Computed values

| compound | symmetry | method | result |
|---|---|---|---|
| C$_{17}$H$_{16}$OS | #2 | r²SCAN+rVV10 | formation energy from the elements -0.07 eV per atom |
| Ag$_7$Au$_2$ | #189 | DFT (r2SCAN) | ε′(633 nm) -18; ε″(633 nm) 2.6 |
| YRh$_3$As | #107 | DFT (r2SCAN) | elastic stiffness C11 213 GPa; elastic stiffness C12 138 GPa; elastic stiffness C13 137 GPa; elastic stiffness C33 269 GPa; elastic stiffness C44 51.7 GPa; elastic stiffness C66 84.2 GPa |
| SnSbP$_2$ | #166 | DFT (r2SCAN) | mean atomic volume 21.7 Å^3/atom |
| Rh4CuGe2 | R-3m | DFT (r2SCAN) | shear modulus 79.3 GPa; modulus of elasticity in tension 211 GPa; Poisson's ratio ν 0.33; ρ$_{calc}$ 10.4 g/cm^3; hydrostatic bulk modulus 210 GPa; universal anisotropy 0.03 |
| BaSbO(BO$_3$) | #62 | r²SCAN shifted to the HSE06 gap | long-wavelength index of refraction 1.91; high-frequency dielectric constant 3.64; n(589 nm) 1.95; birefringence Δn at long wavelengths 0.135; refractive-index anisotropy at 589 nm 0.155; V-number 29 |
| LaOs4Sb12 | Im-3 | DFT (r2SCAN) | elastic stiffness C11 226 GPa; elastic stiffness C12 52.7 GPa; elastic stiffness C44 49.8 GPa |
| ScNi$_{12}$B$_6$ | #166 | DFT (r2SCAN) | ε′(633 nm) -4.5; ε″(633 nm) 16 |
| TiPtAl | #194 | DFT (r2SCAN) | total DOS at the Fermi energy calculated with SOC 0.48 per eV per atom; cohesive energy with SOC 5.44 eV per atom |
| Fr2ZnF5 | P4/mmm | r²SCAN shifted to the HSE06 gap | ordinary index n$_o$ at 589 nm (E ⊥ c) 1.91; refractive index for 589 nm light polarised parallel to the c-axis 1.50 |
| NiCu$_2$Au | #47 | DFT (r2SCAN) | density of states at the Fermi level 0.38 per eV per atom |
| Pd$_5$InSe | #123 | DFT (r2SCAN) | density of states at the Fermi level 0.46 per eV per atom |
| Na2Cu(CO3)(PO4) | P21/m | r²SCAN shifted to the HSE06 gap | calculated absorption onset relative to the band gap 0.03 eV; direct absorption onset at α = 10 μm⁻¹ 2.43 eV; direct contribution to the absorption coefficient at 589 nm 0.00 per μm; theoretical maximum power conversion efficiency of a 0.5 μm thick solar cell from direct absorption 15.8 % |
| HfTiRh$_2$ | #225 | DFT (r2SCAN) | free-carrier plasma energy without interband screening 6.10 eV; energy of the lowest-lying plasmon 12.15 eV; plasmonic quality factor −ε$_1$/ε$_2$ at 633 nm 0.04; solar absorptivity of the opaque material 41 %; VLT (10 nm film) 47 %; average interband ε₂ between 800 and 2500 nm 20 |
| LaMg2PtSi | I4mm | DFT (r2SCAN) | absorptive part of the interband relative permittivity at 0.5 eV 12; absorptive part of the interband relative permittivity at 0.75 eV 12; absorptive part of the interband relative permittivity at 1 eV 18; absorptive part of the interband relative permittivity at 1.25 eV 25; absorptive part of the interband relative permittivity at 1.5 eV 28; absorptive part of the interband relative permittivity at 2 eV 23 |
| VPd$_{14}$Sn | #123 | DFT (r2SCAN) | Sn 5p orbital occupancy per atom 2.5; centroid of the occupied Sn 5p PDOS (E$_F$ = 0) -4.38 eV |